Simulation summary

gas-phase dissociative electron attachment e⁻ + Mo(NtBu)Me2 → MoMe2 + NtBu⁻
functional: PBE0-D3(BJ)//ωB97X-D3(BJ)
remark: not checked against measurements
thermodynamic threshold energy at 0 K: 4.12 eV

RuO4/a-SiO2 with 4.1 surface OH groups per nm², 0.69 intact molecules per nm²
functional: r²SCAN+rVV10
remark: one small patch, and a learned potential made the glass; the surface is metastable, as it has a lower form
substrate deformation energy E_def,sub: 0.02 eV
deformation energy of the adsorbate: 0.00 eV
E_int between the deformed adsorbate and surface: -0.66 eV
nonlocal dispersion component of E_ads: -0.32 eV
ΔZPVE upon adsorption: 0.02 eV
maximum harmonic frequency of the adsorbate: 986 cm-1

neutral Ta atom interacting with a neutral W atom in vacuum, lowest state found, impact parameter b = 0, vs. Ecm
functional: scalar-relativistic PBE0
remark: not checked against measurements; lacks spin-orbit coupling, which matters here
r_min(E = 1 eV): 1.729 angstrom
r_min(E = 3 eV): 1.674 angstrom
r_min(E = 10 eV): 1.555 angstrom
r_min(E = 30 eV): 1.396 angstrom
r_min(E = 100 eV): 1.181 angstrom

reduced-density amorphous InGaZnO4 (ρ = 5.24 g cm⁻³), O atom (neighbours Ga at 1.94 Å (which has 5 O), Zn at 1.97 Å (4 O), Zn at 2.09 Å (4 O), In at 2.16 Å (5 O)), undefected host, quenched structure no. 1, broadening width 1 eV, energies corrected to reproduce the experimental peak in ZnO
functional: r²SCAN with half a core hole
remark: such values missed their lab check; a learned potential made the glass
O K-edge absorption onset at a cross section of 0.25 Mb: 531.80 eV
O K-edge absorption centroid position in the 528–548 eV window: 539.13 eV
O K-edge NEXAFS peak position (1st of 3): 534.3 eV
O K-edge absorption peak energy (2nd of 3 peaks): 537.2 eV
position of the 3rd of 3 oxygen K-edge X-ray absorption peaks: 541.6 eV

hydroxylated α-Al2O3(0001) at 15.3 bridging OH per 100 Å², after replacing 10.2 OH per 100 Å² by Cl, removal of one surface atom as AlCl3(g), 1.37 nm^2 surface supercell
functional: rev-vdW-DF2//r²SCAN+rVV10
remark: not checked against measurements; a rebuilt layer, which a real surface needn't reach; an upper bound
ΔE_removal at the most favorable site found, with any ligands drawn from the surface: 1.24 eV

one Li atom on unsupported monolayer h-BN with a di-vacancy defect
functional: rev-vdW-DF2 on r²SCAN+rVV10 geometries
remark: not checked against measurements; leaving the opening costs more
through-plane migration barrier across the sheet from the landing site: 0.50 eV

Lu,Nb-codoped polar orthorhombic ZrO2 (Pca2₁) with 3.12% Lu and 3.12% Nb on the cation sites, stress-free, one SQS (Zr30LuNbO64), homogeneous switching, polar layers become spacers and spacers become polar
functional: HSE06 on r²SCAN+rVV10 geometries
remark: the band's highest image may be no saddle; another path to the same state is lower
computed electronic band gap (at the transition state): 5.23 eV

gas-phase reaction InH2(NiPr2) → InH2(NHiPr) + propene
functional: ωB97M(2)//PBE0-D3(BJ)
remark: not checked against measurements
ΔH(298 K) of reaction: 67.7 kJ mol⁻¹

bare Cu(111), reaction HfCpCl3 → HfCl3* + C5H5* (HfCpCl3 = trichloro(cyclopentadienyl)hafnium), 0.88 nm² cell, gas at 10 Pa
functional: transition-state theory on rev-vdW-DF2//r²SCAN+rVV10
remark: this method missed its lab check on sticking probabilities; with estimated vibrations
base-10 logarithm of the unimolecular rate constant from the adsorbed state in s⁻¹ at 250 °C: 3.3

amorphous In-Ga-Zn oxide (In:Ga:Zn = 1:1:2), O atom (neighbours Zn at 2.00 Å (which has 4 O), In at 2.17 Å (5 O), In at 2.27 Å (5 O), In at 2.28 Å (5 O); 2.82 Å from the defect) at an O vacancy (charge +2; the missing O was bonded to 1 In, 1 Ga and 2 Zn; nearest metals Zn at 1.8 Å, In at 2.3 Å, Zn at 2.5 Å, Zn at 3.0 Å and Ga at 3.1 Å)
functional: LAK on r²SCAN geometries
remark: such values missed their lab check; a learned potential made the glass; includes a lasting rearrangement of the glass
¹⁷O quadrupolar coupling constant C_Q: -2.62 MHz
quadrupolar asymmetry parameter ηQ: 0.83

gas-phase reaction VH4 + NH3 → VH3(NH2) + H2
functional: PBE0-D3(BJ)
remark: not checked against measurements
ΔH(298 K) of reaction: -133.2 kJ mol⁻¹
entropy of reaction at 298 K and 1 bar: -14 J/(mol K)

zinc-blende gallium monophosphide, P-site O, lowest-energy structure taken separately for each charge
functional: DD-r²SCAN
remark: not checked against measurements
trace of the relaxation volume tensor for q = -1, EF at the VBM: -15.5 Å³
relaxation volume for q = -1, EF at the CBM: -12.6 Å³
lowest (most negative or least positive) strain derivative of the formation energy among defect orientations, (001) biaxial tension, charge state -1, Fermi level at the valence band maximum: 41 meV/%
biaxial strain coefficient of the defect formation energy ((001) plane, tensile positive), highest value over all orientations, charge state -1, Fermi energy at the valence-band edge: 220 meV/%
lowest slope of formation energy vs. tensile strain among defect orientations, uniaxial stress along [110], charge -1, Fermi level at the valence band maximum: -27 meV/%
max. dE_f/dε over orientations (uniaxial stress ∥ [110], tensile ε > 0, q = -1, EF = E_VBM): 115 meV/%

amorphous In-Ga-O with In:Ga = 1:5, O atom (bonded to 3 Ga at 1.85 to 1.92 Å), no defects, quench #1
functional: HSE06 on r²SCAN geometries
remark: such values missed their lab check; a learned potential made the glass
¹⁷O quadrupolar coupling constant C_Q: 4.81 MHz

aqueous-phase HF2⁻ attack cleaving the Ti–N linkage of the Ti(OH)3-NHTi(OH)3 cluster representing an oxidized titanium nitride surface, 3 additional explicit H₂O, etchant at 1 mol L⁻¹, path starting with binding of the new group at the metal center
functional: LC-ωPBE-D3(BJ)/SMD//B3LYP-D4
remark: this method missed its lab check; the change with temperature is unreliable; the metal has fewer neighbors than in many solids, so may react far more easily than its film; the metal may hold too few waters; ωB97M-V's barriers on metals are below measured ones; forms with a further bridge, which can be much lower, were left out
log10 of the Eyring rate constant per bond (s⁻¹) at 80 °C and 1 M etchant: 6.4

gas-phase dissociative electron attachment e⁻ + HfCp(OMe)3 → HfCp(OMe)2 + OCH3⁻
functional: B2GP-PLYP-D3(BJ)//ωB97X-D3(BJ)
remark: not checked against measurements
thermodynamic threshold energy at 0 K: 3.44 eV

the reaction WOCl2* → WCl2* + O* on Si-terminated tetragonal WSi2(112)
functional: rev-vdW-DF2
remark: this method puts whole depositions too far uphill; the surface itself rearranges
ΔE_rxn (species adsorbed separately): -0.58 eV

reaction Al(CH3CH(CH2)CH3)Cl* → Al(CH3CH(CH2)CH3)* + Cl* on Al-terminated θ-CuAl2(001)
functional: rev-vdW-DF2
Al-Cl bond length in the transition state (breaking bond): 3.06 angstrom
transition-state imaginary-mode wavenumber with immobile slab atoms, sign dropped: 81 cm-1
zero-point energy correction to the forward activation energy: -0.02 eV

HNEt2 adsorbed on bare NiAl(110), coverage 1.08 per nm², intact
functional: r²SCAN+rVV10
substrate deformation energy E_def,sub: 0.14 eV
deformation energy of the adsorbate: 0.16 eV
E_int between the deformed adsorbate and surface: -1.52 eV
nonlocal dispersion component of E_ads: -0.39 eV

an isolated pair of neutral S and Ag atoms, lowest electronic state found, relative to the separate atoms
functional: scalar-relativistic CCSD(T)
remark: not checked against measurements
interaction energy at a separation of 1.2 Å: 41.76 eV
interaction energy at a separation of 1.3 Å: 26.32 eV
interaction energy at a separation of 1.4 Å: 16.31 eV
interaction energy at a separation of 1.5 Å: 9.647 eV
interaction energy at a separation of 1.6 Å: 5.218 eV
interaction energy at a separation of 1.8 Å: 0.412 eV

monoclinic hafnium(IV) oxide (P2_1/c), complex of O-site F and the H interstitial, at the O site with 3 Hf neighbors (average distance 2.08 Å), spin moment 0 μB in the +2 charge state and 1 μB in the +1 charge state
functional: HISS + one-dimensional multiphonon theory with HSE06 coupling
remark: one charge is never the lowest (negative U); the pair isn't bound at some charges; from an extrapolated curve; near or past the s-wave limit, so it only shows fast capture; such values missed their lab check badly, and real capture can be far faster
direct nonradiative multiphonon electron capture cross section at T = 300 K, initial charge state +2: 2.8e-13 cm²

SiC adsorbed on Ru/Si-terminated CsCl-type RuSi(110)
functional: RPBE//rev-vdW-DF2
remark: the same calculation in rev-vdW-DF2 missed its lab check
ΔE_form with CH4, SiH4 and H2 gases as the energy reference: 2.56 eV

In-Ga-Zn oxide (amorphous, 4:2:3 metal atomic ratio), In atom (bonded to 5 O; to 6 O without the defect; 2.46 Å from the defect) at an O vacancy holding two H (charge +2; as one H on metal and a hydroxyl; the missing O was bonded to 1 In, 1 Ga and 2 Zn; nearest metals Ga at 1.8 Å, Zn at 2.1 Å, In at 2.5 Å, Zn at 2.9 Å and Zn at 3.5 Å)
functional: HSE06 on r²SCAN geometries
remark: such values missed their lab check, which had only other elements; a learned potential made the glass
QCC C_Q for In-115: 286 MHz

loss of one O atom from adsorbed CO2 to the Ru(0001) surface, leaving CO* and O*, at an oxygen precoverage of 11.8 atoms per nm², cell cross-section 1.02 nm^2
functional: r²SCAN+rVV10//rev-vdW-DF2
remark: the same calculation in rev-vdW-DF2 missed its lab check on clean surfaces' barriers; it binds differently on the clean surface
ΔEa,app (covered − clean), with gas-phase reference states: 1.35 eV

diffusion of the interstitial H along the Σ5 (310)[001] symmetric tilt grain boundary in diamond-cubic Si, Q = +1
functional: DFT (PBEsol)
remark: not checked against measurements; no finite-size charge correction
migration barrier along [001]: 0.60 eV
migration barrier along [1-30]: 0.57 eV
lowest-direction migration energy relative to bulk: 0.26 eV

neutral He atom interacting with a neutral Pt atom in vacuum, lowest state found, E(AB) − E(A) − E(B)
functional: scalar-relativistic ωB97M-V
remark: not checked against measurements
interaction energy at a separation of 0.1 Å: 9525.9 eV
interaction energy at a separation of 0.125 Å: 6492.6 eV
interaction energy at a separation of 0.15 Å: 4621.0 eV
interaction energy at a separation of 0.2 Å: 2554.6 eV
interaction energy at a separation of 0.25 Å: 1558.3 eV
interaction energy at a separation of 0.3 Å: 1023.2 eV

gas-phase dissociative ionization e⁻ + MoCl2(NCMe) → MoCl2 + MeCN⁺ + 2 e⁻, NCMe: acetonitrile
functional: PBE0-D3(BJ)//ωB97X-D3(BJ)
remark: not checked against measurements
thermodynamic threshold energy at 0 K: 13.58 eV

extra Mo atom in amorphous SiOₓ with x = 1.5, q = 0, ensemble mean over amorphous models, lowest-energy site in each
functional: HSE06 on r²SCAN geometries
remark: not checked against measurements; the glass is a bond-switching model
dissolution energy with respect to a free Mo atom: -2.23 eV

reaction NiCp(NO)(g) + 2 SiH3N(CH3)2(g) → NiSi2(s) + 2 CH3NCH2(g) + 2 C2H2(g) + CO(g) + 9/2 H2(g) + 1/2 N2(g)
functional: rev-vdW-DF2
remark: this method missed its lab check, putting depositions too far uphill
electronic reaction energy ΔEr: 4.95 eV
free energy of reaction, ΔGr, at 200 °C and a partial pressure of 1 bar for each gas: -0.41 eV
free energy of reaction, ΔGr, at 300 °C and a partial pressure of 1 bar for each gas: -1.36 eV
free energy of reaction, ΔGr, at 400 °C and a partial pressure of 1 bar for each gas: -2.32 eV

InAs (F-43m) with Mg on 3.12% of the In sites (5.6×10²⁰ cm⁻³), periodic array of neutral dopants, at the undoped r2SCAN+rVV10 lattice, no spin-orbit coupling
functional: DFT (r2SCAN)
remark: not checked against measurements
hole–dopant coupling strength (RMS matrix element × cell volume, Δk = 0.52 Å⁻¹, 0.24 eV from the VBM): 15 eV Å³

an isolated pair of neutral Li atoms, lowest electronic state found, spin-unrestricted
functional: scalar-relativistic ωB97M-V
remark: unlike r2SCAN's
2M_S at R = 1.1 Å: 0.00
2M_S at R = 1.2 Å: 0.00
2M_S at R = 1.3 Å: 0.00

In-Ga-Zn oxide (amorphous, 5:1:6 metal atomic ratio), Zn atom (bonded to 4 O; 3.61 Å from the defect) at an O vacancy holding one H (charge +1; as H on metal; the missing O was bonded to 4 In; nearest metals In at 1.9 Å, In at 2.3 Å, In at 2.3 Å, In at 2.4 Å and In at 3.8 Å)
functional: LAK on r²SCAN geometries
remark: such values missed their lab check; a learned potential made the glass
⁶⁷Zn quadrupole coupling constant (C_Q): -21.2 MHz

bare W(110), Mo atom (bonded to 5 Cl, and to 2 W of the surface) of intact adsorbed MoCl5, coverage 0.88 per nm²
functional: RPBE ΔSCF on r²SCAN+rVV10 geometries
remark: its lab check passed, but had no case like this; may be in another magnetic state; its calibration, in a metal, may not carry over; at best metastable, as a reacted form is lower; less sure for a transition metal in a compound
Mo 3d5/2 binding energy (referenced to the Fermi level, calibrated to one measured line): 227.91 eV